## orthorhombic LaScO3 (Pnma), face: (0 1 0)
r²SCAN results
minimum surface energy among terminations of the (010) plane: 1.40 J/m^2

## orthorhombic Zr3TlS (Cmcm), face: (0 1 0)
r2SCAN+rVV10 results
minimum surface energy among terminations of the (010) plane: 1.55 J/m^2